| compound | space group | case | theory | remark | result |
|---|---|---|---|---|---|
| β-Si3N4(0001) functionalized with NH2 at 6.0/nm² and NH at 6.0/nm² | - | band of the Si-H stretch of SiH bonded to two Cl and N (one mode per cell) at the reacting site after the step N-H* + SiHCl3 → N-SiHCl2* + HCl, 1.5 nm² cell | PBEsol | not checked against measurements; the product may have lower forms | infrared intensity per cell for polarization perpendicular to the surface 1.0 km/mol |
| baddeleyite-type HfO2 | - | Zr_Hf–Zr_Hf pair, charge -1, spin 1/2, about C1 symmetry, nucleus: Zr with 7 O at 2.09 to 2.30 Å, part of the defect and with the most spin | r2SCAN on HSE06 geometries | hardly checked against measurements for such a metal; the orbital term is left out, and may be large; the isotropic part lacks core polarization; in a test radical the isotropic part was over 25% off the all-electron value | ⁹¹Zr anisotropic hyperfine coupling constant b (A∥ = a + 2b) -8.81 MHz |
| the reaction MoH2(cyclo[CCHCHCHCH])(Cp)* → MoH2(Cp)* + cyclo[CCHCHCHCH]* on Mo/N-terminated β-Mo2N(001) | - | - | RPBE//rev-vdW-DF2 | this method puts whole depositions too far uphill; an adsorbate's ring lies on the surface, and has nearly left its metal | reaction energy at infinite separation of the adsorbed species -0.47 eV |
| h-BN-like Al0.67Sc0.33N with 16.7% Y substitution on the cation sublattice, layers constrained to be planar | - | clamped to the wurtzite phase's (0001) plane at +3% biaxial strain, one quasi-random Al24Sc16Y8N48 cell | r2SCAN+rVV10 | - | ECN of Al 4.0; average bond length of Al 1.962 Å; ECN of Sc 4.7; average bond length of Sc 2.128 Å; ECN of Y 4.8; average bond length of Y 2.245 Å |
| diffusion of the pair of substitutional F and a vacancy on N sites along the Σ5 (310)[001] symmetric tilt grain boundary in rock-salt TiN | - | - | PBEsol | not checked against measurements | migration activation energy Ea,m parallel to [001] 3.04 eV; migration activation energy Ea,m parallel to [1-30] 2.67 eV; lowest-direction migration energy relative to bulk -0.23 eV; migration barrier in the easiest direction minus the bulk's, plus the segregation energy -2.15 eV |
| wurtzite AlN | P63mc | Ga on Al's site next to Li on Al's site, charge +1, spin 3/2, about Cs symmetry, nucleus: N with 3 Al at 1.89 to 1.92 Å and 1 Li at 2.09 Å, with the most spin, mean of 2 alike | r2SCAN on HSE06 geometries | in a test radical the isotropic part was over 25% off the all-electron value | a_iso(¹⁴N) 12.7 MHz; ¹⁴N anisotropic hyperfine constant b (A∥ = a + 2b) 10.5 MHz |
| Pd at an Ru site in a-Ru80P20 | - | mean over sites | r2SCAN | not checked against measurements; a learned potential made the glass; sites were chosen for an easy hop of the host's atom | binding energy of the solute–V_Ru pair at neighbouring sites (positive = bound) 0.26 eV; jump barrier into an adjacent ruthenium vacancy 0.78 eV |
| bare W(110) surface | - | surface W atom (bonded to H and 10 W, and to C of the adsorbate; level with the adsorbate-free surface's top heavy atom) beside intact adsorbed Pt(MeCp)Me3, coverage 0.88 per nm² | r2SCAN ΔSCF on r2SCAN+rVV10 geometries | its lab check passed, but had no case like this; partly dissociated, with a bond stretched by over 18%; at best metastable, as a reacted form is lower | W 4f7/2 BE (vs. EF, one-point calibration to experiment) 31.17 eV; binding energy offset of the tungsten 4f7/2 photoemission peak from the substrate's own peak -0.22 eV; W 4f7/2 initial-state shift vs. the substrate line -0.09 eV; final-state term of ΔEB(W 4f7/2) relative to the substrate peak -0.13 eV |
| a-SiO2 surface, OH coverage 4.1 nm⁻² | - | reaction O-H* + O-ZnCl* → (O)2Zn* + HCl (later ligand exchange; following O-H* + ZnCl2 → O-ZnCl* + HCl; the grafted Zn is bonded to one O and one OH of the surface), 1.45 nm² cell | rev-vdW-DF2//r2SCAN+rVV10 | not checked against measurements; one patch of a glass that a learned potential made | reaction energy including product desorption, at the best site found 1.74 eV |
| the reaction AlH(CH3)2* → Al(CH3)2* + H* on Al-terminated RuAl(100) precovered with 1.9 PF3 per nm² | - | 1.07 nm² cell | harmonic transition-state theory on RPBE//rev-vdW-DF2 | it may split as it lands | log10(kf/s⁻¹) at 200 °C 4.9; log10(kf/s⁻¹) at 300 °C 6.4; log10(kf/s⁻¹) at 400 °C 7.5 |
| monoclinic O2Zr | P2_1/c | F_i–Nb_Zr pair, charge -1, spin 1/2, about C1 symmetry, nucleus: Zr with 7 O at 2.05 to 2.30 Å, 3.38 Å from the atom with the most spin | DD-PBE0 on HSE06 geometries | - | Voronoi spin population of the atom 0.003 electrons |
| TS of the protolysis AlF3(g) + CH3C(O)OH(g) → Al(CH3C(O)O)F2(g) + HF(g) | - | singlet path | ωB97X-D3(BJ) | - | imaginary frequency magnitude 236 cm-1; Hirshfeld charge of the first reactant fragment -0.09 e |
| reaction 5 Ti(N(CH3)2)2Cl2(g) + 22 SiHCl3(g) → Ti5Si3(s) + 19 SiCl4(g) + 10 CH3NCH2(g) + 16 H2(g) | - | - | ωB97M(2) with measured sublimation enthalpies and rev-vdW-DF2's formation energy of the solid | the same calculation in ωB97M-V missed its lab check | enthalpy change of the reaction at 298 K 13.62 eV |
| one Br atom on free-standing monolayer 1H-WS2 with a double S vacancy spanning both faces at minimum separation | - | - | r2SCAN+rVV10 | r2SCAN+rVV10 missed the one such barrier measured; bonds of the sheet break open; new bonds form within the sheet; an electronic state is unsure | ΔE from the free atom to the saddle point for through-sheet diffusion 2.09 eV; saddle-point energy for passage through the sheet, referenced to ½ Br2 3.24 eV; energy relative to an adatom on the pristine sheet, at the transition state for passing through 2.77 eV |
| α-Al2O3 | - | Cl_O–C_Al pair, charge +1, spin 1/2, about C1 symmetry | DD-PBE0 on HSE06 geometries | - | N↑ − N↓ summed over all Al atoms 0.04 electrons; N↑ − N↓ summed over all C atoms 0.70 electrons; N↑ − N↓ summed over all Cl atoms 0.05 electrons; N↑ − N↓ summed over all O atoms 0.21 electrons |
| reaction Ru(Me-amd)2(CO)2* → Ru(Me-amd)2(CO)* + CO* on Ru(0001) precovered with 4.4 C2H5 per nm² | - | 1.59 nm² cell, Me-amd: N,N'-dimethylacetamidinate | harmonic transition-state theory on optB88-vdW//rev-vdW-DF2 | the same calculation in rev-vdW-DF2 missed its lab check on clean surfaces' barriers; the barrier may be too high, as the path starts above the reactants' lowest state; the layer rearranges into a higher form than its reference, and a lower one may exist; the search may have missed a lower arrangement of the layer; may be too fast, as any rise to the separated fragments isn't counted | log10 of the reactive sticking coefficient at 300 °C, neglecting site blocking by the layer 0.0 |
| Si2W | - | (4 3 -1) surface plane, C11b structure, unreconstructed, vicinal to (110), third lowest-energy edge termination in PBEsol at midway chemical potentials, whose least coordinated atom is W with 5 neighbours, with 1 fewer Si atom per period than the crystal and its terraces would have | RPBE on rescaled PBEsol geometries | not checked against measurements | WF 3.95 eV |
| amorphous In-Ga oxide (In:Ga = 1:1) | - | O atom (bonded to 3 In and 1 Ga; to 3 In without the defect; 2.34 Å from the defect) at an O vacancy holding one H (charge +1; as H on metal; the missing O was bonded to 2 In and 1 Ga; nearest metals Ga at 1.7 Å, In at 2.2 Å, In at 2.3 Å, In at 3.6 Å and In at 3.7 Å) | LAK on r2SCAN geometries | such values missed their lab check; a learned potential made the glass | ¹⁷O quadrupolar coupling constant C_Q 2.38 MHz |
| clean Y2O3(111), bixbyite (D5_3) structure | - | ligand transfer O* + NbCl5 → O-NbCl4* + Cl*, which hands Cl to a top Y atom (originally bonded to 5 O), 1.94 nm² cell | transition-state theory on r2SCAN+rVV10 | not checked against measurements; a higher saddle may lie on the way; the ligand ends on another atom | common logarithm of the elementary-step rate constant in s⁻¹ at 150 °C, referenced to the adsorbed state -6.7; common logarithm of the elementary-step rate constant in s⁻¹ at 250 °C, referenced to the adsorbed state -3.0; common logarithm of the elementary-step rate constant in s⁻¹ at 350 °C, referenced to the adsorbed state -0.5 |
| gas-phase ion-pair formation e⁻ + V(SMe)4 → V(SMe)3⁺ (rearranged) + SMe⁻ + e⁻ | - | - | r2SCAN-D4//ωB97X-D3(BJ) | not checked against measurements | 0 K thermochemical threshold energy 8.12 eV |
| bare Au(111) surface | - | reaction W(CO)6 → W(CO)5* + CO* (dissociative adsorption), 1.16 nm² cell | rev-vdW-DF2//r2SCAN+rVV10 | not checked against measurements | adsorption energy before reaction (negative if bound) -0.31 eV; reaction energy relative to the separated reactants -0.33 eV; ΔE_rxn from the separated reactants to the product, at the most favourable site found -0.42 eV |
| zinc-blende GaP | F-43m | Pd on Ga's site, net spin 3 μB at charge 0 and 2 μB at charge -1 | HSE06 | the spin is unsure; such barriers missed their lab check, and real ones can be far lower | activation barrier for capture of an electron at charge 0, Marcus model 2.06 eV; Marcus barrier for hole capture in charge state -1 0.43 eV |
| amorphous oxide of Ga and Zn in the atomic ratio 5:1 | - | Ga atom (bonded to 4 O; 3.41 Å from the defect) at an O vacancy with one H 2.9 Å away (charge -1; as H on metal; the missing O was bonded to 3 Ga; the metals nearest to the vacant site are Ga at 1.5 Å, Ga at 1.6 Å, Ga at 2.1 Å, Ga at 3.1 Å and Ga at 3.5 Å) | HSE06 on r2SCAN geometries | such values missed their lab check; a learned potential made the glass; metals trap two of the electrons; the sign means little, as η is near 1 | gallium-71 quadrupolar coupling C_Q 20.1 MHz |
| Cl-doped amorphous In-Zn-O (one Cl_O, In:Zn = 5:1) | - | mean over sites | DD-PBE0 + transition-state theory with r2SCAN prefactors | a learned potential made the glass; not checked against measurements; a lower hop is often missed; one hop doesn't show how mobile it is | log10(rate/s⁻¹) of the lowest-barrier Cl hop to a new site, q = +1, T = 100 °C -13.9; log10(rate/s⁻¹) of the lowest-barrier Cl hop to a new site, q = +1, T = 250 °C -6.1; log10(rate/s⁻¹) of the lowest-barrier Cl hop to a new site, q = +1, T = 400 °C -1.9 |
| GaAs(110) surface, no adsorbates or surface termination groups | - | reaction H2S → SH* + H* (dissociative adsorption), 1.35 nm² cell | transition-state theory on HSE06-D3(BJ)//r2SCAN+rVV10 | r2SCAN+rVV10 missed its lab check on barriers | log k (base 10, s⁻¹) referenced to the adsorbed state, T = 400 °C 5.6 |
| a Si vacancy with added H near the interface of SiO2 on Si0.75Ge0.25(001) strained to Si | - | 0.9 Å into the Si0.75Ge0.25 from interface 1 | HSE06 | one site in one model; the passivant doesn't stay bonded at the defect; the defect moves or rebonds away from this site | net spin polarization N↑ − N↓ in charge state 0 1 Bohr magnetons; shortest bond length of the H atom, to Si, charge state 0 1.486 Å; partial charge of the hydrogen atom from intrinsic atomic orbitals, charge state 0 -0.09 e; largest Hirshfeld atomic magnetic moment, on Si, in charge state 0 0.50 Bohr magnetons |
| gas-phase dissociative ionization e⁻ + SiMe2F(NHSiMe3) → SiMeF(NHSiMe3) + CH3⁺ + 2 e⁻ | - | - | CCSD(T)//ωB97X-D3(BJ) | not checked against measurements | 0 K thermochemical threshold energy 13.89 eV |
| 2H-MoS2 (P63/mmc) with Os on 4.17% of the Mo sites (7.7×10²⁰ cm⁻³) | - | bulk layered crystal, periodic array of neutral dopants, at the undoped r2SCAN+rVV10 lattice, site symmetry mm2, no spin-orbit coupling | r2SCAN on r2SCAN+rVV10 geometries | not checked against measurements | doping-induced shift of the fourth-lowest split conduction-band-edge level 0.272 eV; spectral weight, fourth-lowest split CBM level 8 % |
| cubic NW | Pm-3m | oxygen trapped by the tungsten vacancy | r2SCAN | not checked against measurements; the lowest interstitial has a host atom off its site, which may take a high barrier to reach; in the undisturbed crystal it would dissolve less, bind to vacancies much more strongly and perhaps move faster | log10 of the vacancy-to-host-atom ratio at which half of the oxygen is trapped at 100 °C -32.4; log10 of the vacancy-to-host-atom ratio at which half of the oxygen is trapped at 400 °C -18.2; log10 of the vacancy-to-host-atom ratio at which half of the oxygen is trapped at 800 °C -11.7 |
| bare Cu(111) | - | surface Cu atom (bonded to 9 Cu, and to Ge of the adsorbate; level with the adsorbate-free surface's top heavy atom) beside intact adsorbed GeCl2, coverage 1.14 per nm² | r2SCAN on r2SCAN+rVV10 geometries | at best metastable, as a reacted form is lower | ground-state partial charge on Cu from Bader analysis -0.12 e; Bader charge on Cu in the core-hole state, including the charge of the hole 0.38 e |
| amorphous phase of In-Ga-Zn-O with 1:1:4 cation stoichiometry | - | H atom (neighbours Zn at 1.62 Å (which has 3 O), Zn at 1.69 Å (4 O); nearest O at 2.72 and 2.80 Å) at an O vacancy holding one H (charge -1; as H on metal; the missing O was bonded to 1 Ga and 2 Zn; nearest metals Ga at 1.6 Å, Zn at 1.7 Å, Zn at 2.3 Å, Zn at 3.1 Å and Zn at 3.2 Å) | r2SCAN | such values missed their lab check, which had only other elements; a learned potential made the glass; metals trap two of the electrons, and in HSE06 such forms are almost never as stable as charge +1 | ²H C_Q 0.079 MHz; quadrupolar asymmetry parameter ηQ 0.28 |
| H:3C-SiC(001) (2×1 reconstruction) | - | reaction Al(CH3)3(g) + H* → Al(CH3)2* + CH4(g) (exchange with a surface group; the two bonds swap partners) at a surface Si atom, 1.52 nm² cell | transition-state theory on r2SCAN+rVV10 | not checked against measurements | log k (base 10, s⁻¹) referenced to the adsorbed state, T = 1100 °C 8.2; log k (base 10, s⁻¹) referenced to the adsorbed state, T = 1350 °C 8.9 |